trigonal Ta2Nb3CN4 (P3m1, trigonal); r2SCAN+D3(BJ); formation energy: -1.19 eV per atom